InGaS₃ in P6₁, Sn_In center, substituted fraction x = 1/6 by DFT (PBEsol) (remark: doubtful) -> substitution energy 1.06 eV
W₃MoCrN₅ in P3m1, Sn_Mo center, substituted fraction x = 1/4 by SevenNet-0 (machine-learned potential) -> substitution energy 2.61 eV
Ru₄Ir in R3̄m, Pt_Ir center, substituted fraction x = 1/7 by PET-OMat-S (machine-learned potential) -> substitution energy 0.08 eV
Sc₂Pd₂Ge in C2/c, Cu_Pd center, substituted fraction x = 1/12 by HSE06 hybrid DFT -> substitution energy 1.22 eV
Y₂PdCuAl₄ in Amm2, Ga_Al center (12-fold site), substituted fraction x = 1/16 by HSE06 hybrid DFT -> substitution energy -0.09 eV
triclinic La₂W₂O₉, Ge_W center (5-fold site), substituted fraction x = 1/4 by DFT (PBEsol) (remark: doubtful: the cell isn't fully relaxed) -> substitution energy 6.14 eV
MoRu₄Al₃ in I4/mmm, Ag_Ru center, substituted fraction x = 1/16 by r2SCAN meta-GGA (remark: doubtful) -> substitution energy 1.49 eV
MnAl12 in Im-3, Cr substituting for Mn, 1 in 4 by r2SCAN meta-GGA -> substitution energy 0.21 eV
BaYBSe₄ in P2₁/m, La_Ba center, substituted fraction x = 1/8 by r2SCAN meta-GGA -> substitution energy 1.36 eV
ordered W₀.₅Mo₀.₅SeTe in P3̄m1, Sb_W center, substituted fraction x = 1/6 by r2SCAN meta-GGA (remark: doubtful: it includes the strain energy of another functional's geometry) -> substitution energy 3.21 eV
ordered Sr₀.₅Ca₀.₅Bi₃ in P4/mmm, Ge_Bi center (next to 8 Bi and 4 Sr), substituted fraction x = 1/24 by DFT (PBEsol) (remark: doubtful) -> substitution energy 0.50 eV
La2Pd4GaAl3 in C222, Zr substituting for La, 1 in 6 by DFT (PBEsol) -> substitution energy 1.18 eV
Mg14ZrAl in Amm2, Au substituting for Mg (site 5 of 7), 1 in 28 by r2SCAN+rVV10 -> substitution energy -1.11 eV
ordered Cd₀.₅Zn₀.₅Te in P1, Li_Zn center (site 1 of 3), substituted fraction x = 1/6 by r2SCAN+SOC (remark: doubtful: it includes the strain energy of another functional's geometry) -> substitution energy -0.25 eV
hexagonal La2O3 in P-3m1, Ti substituting for La, 1 in 18 by DFT (PBEsol) -> substitution energy 2.44 eV
chalcopyrite copper indium disulfide in I4̄2d, vanadium substitutional on In, substituted fraction x = 1/8 by HSE06 hybrid DFT -> substitution energy -1.12 eV